Simulation summary

1. SrAs (Immm), (100) surface, 6.9 Å film: DFT-PBEsol specific surface energy 0.70 J/m²
2. tetragonal Hf1 Sb2 Sc1 Ti2 (I4mm, tetragonal), (100)-oriented surface, slab thickness = 7.9 Å: SevenNet-l3i5 (machine-learned potential) specific surface energy 1.19 J/m²
3. orthorhombic B2 N1 P1 (Pmc21, orthorhombic), (110)-oriented surface, slab thickness = 12.5 Å: PET-OMAD-S (machine-learned potential) specific surface energy 0.61 J/m²
4. tetragonal Ag5 Au1 (P4/mmm, tetragonal), (110)-oriented surface, slab thickness = 6.1 Å: PET-OMAD-S (machine-learned potential) specific surface energy 1.19 J/m²
5. tetragonal Ag3 Cu1 (P4/nmm, tetragonal), (100)-oriented surface, slab thickness = 5.7 Å: DFT-PBEsol specific surface energy 1.28 J/m²
6. rhombohedral Ni3 Pt1 (R-3m, rhombohedral), (10-10)-oriented surface, slab thickness = 6.0 Å: DFT-PBEsol specific surface energy 2.30 J/m²
7. hexagonal Ni1 Se1 (P63/m, hexagonal), (0001)-oriented surface, slab thickness = 3.7 Å: GAM (remark: doubtful: it includes the strain energy of another functional's geometry) specific surface energy 0.19 J/m²
8. tetragonal As1 Ge1 Nb1 (P4/nmm, tetragonal), (100)-oriented surface, slab thickness = 8.9 Å: DFT-r2SCAN specific surface energy 1.61 J/m²